Simulation summary

Formula  Symmetry  System  Theory  Remark  Result
elementary step Al(CH3)3Cl* + * → Al(CH3)2Cl* + CH3* on Al-terminated Al3Ta(110)  -  -  rev-vdW-DF2  this method puts whole depositions too far uphill  reaction energy (each species adsorbed separately) -0.64 eV
coincidence interface of Si-terminated CoSi2(111) with β-Si3N4(0001)  -  domain-matched at 4:1 surface unit cells, 0° twist, Si3N4 carrying strains of -1.2% and -1.2%  RPBE  the same calculation in r2SCAN missed its lab check; an idealized interface  work of adhesion 2.40 J/m²
monoclinic HfO2  -  Al at an interstitial site  HSE06  this charge state isn't settled  distance from the Al atom to its nearest neighbour, O (charge +3) 1.78 Å; distance from the Al atom to its nearest neighbour, O (charge +1) 1.77 Å; distance from the Al atom to its nearest neighbour, O (charge -1) 1.97 Å
rock-salt MgO with 2 Be for Mg in 16 formula units  -  one quasi-random cell, (001) film at -1% biaxial strain, space group P1  r²SCAN+rVV10  not checked against measurements  calculated band gap 5.63 eV
reaction RhO(hfac)* → Rh(hfac)* + O* on Rh(211)  -  hfac: hexafluoroacetylacetonate  optB88-vdW//rev-vdW-DF2  the same calculation in rev-vdW-DF2 missed its lab check; the barrier may be far too high, as the path may not begin at the reactant's lowest pose; no saddle was found on the path  energy of the proposed path's top above the adsorbed reactant 0.61 eV
gas-phase ion-pair formation e⁻ + SnCl3(OEt) → SnCl3⁻ + OEt⁺ (rearranged) + e⁻  -  -  r²SCAN-D4//ωB97X-D3(BJ)  not checked against measurements  thermochemical threshold energy at 0 K 5.27 eV
molybdenum phosphide (MoP)  P-6m2, #187  free-standing 0.8 nm thick (0001) film, 5 atomic layers thick, Mo-terminated top and bottom, top side covered with 5.5 ordered O adatoms per nm², current in the [1-100] direction at 300 K  PBEsol + non-self-consistent spin-orbit coupling on rescaled r²SCAN geometries  not checked against measurements  ballistic conductance per width 6.73 G₀/nm; ballistic conductance per cross-sectional area 0.661 ×10¹⁵ S/m²; ratio to the bulk's ballistic conductance per area 1.07; ratio to the bulk's conductivity (at the same constant relaxation time) 0.476
bare Cu(111)  -  As atom (bonded to 3 Cl, and to Cu of the surface) of intact adsorbed AsCl3, coverage 1.14 per nm²  r²SCAN on r²SCAN+rVV10 geometries  at best metastable, as a reacted form is lower  Bader charge of As (ground state) 1.11 e; Bader charge of As (with the core hole, counting its charge) 0.73 e; adsorbate's gain of Bader electrons with the core hole (which overstates the charge transfer) 1.11
tetragonal (P42/nmc) phase of Hf0.5Zr0.5O2 doped with Ca on 3.12% of cation sites, with 1.56% of the O sites vacant for charge compensation  -  on a (111) polar-phase template at -2% epitaxial strain, in its own energetically favored orientation, one Zr16Hf15CaO63 quasirandom configuration  r²SCAN+rVV10  the tetragonal cell is distorted, and is tetragonal only on average  mean Bader charge of Ca 1.58 e; mean Bader charge of Hf 2.73 e; mean Bader charge of Zr 2.69 e; mean Bader charge of O -1.36 e
thermal ALD of Mo on Mo(110) from Mo(N(CH3)2)4, then H2O2  -  doses: 10 Pa for 2 s then 100 Pa for 10 s, with 5 s purges  a mean-field microkinetic model on RPBE//rev-vdW-DF2 (worse than guessing on published processes)  this model missed its lab check; the model has no sink for the precursor's carbon, so any that stays limits growth; saturation is unsure, as dense layers rebuild the surface; no growth of Mo, with solid Mo4O11 favoured; that may be false, as this functional puts deposition too far uphill  net Mo growth per cycle (100 °C) 0.00 atoms/nm²; net Mo growth per cycle (200 °C) 0.00 atoms/nm²; net Mo growth per cycle (300 °C) 0.00 atoms/nm²; net Mo growth per cycle (400 °C) 0.00 atoms/nm²
reaction [Hf(OH)2(H2O)6]²⁺ + NH2OH ⇌ [Hf(NH2O)(OH)(H2O)5]²⁺ + 2 H2O in aqueous solution  -  ligand, in any protonation state: hydroxylamine  LC-ωPBE-D3(BJ)/SMD//B3LYP-D4 with no outer waters  not checked against measurements, and ωB97M-V/SMD's mean absolute error on binding constants is 8.1 log units  log10 of the equilibrium constant at 25 °C 7.6
*SiH2I2 → *SiHI2 + *H on the Co/Si-terminated CoSi2(110) facet  -  -  rev-vdW-DF2  this method missed its lab check; it probably has a faster way to split; no saddle was found on the path  energy of the proposed path's top above the adsorbed reactant 0.21 eV; energy of the proposed path's top relative to the gas-phase reactant -0.76 eV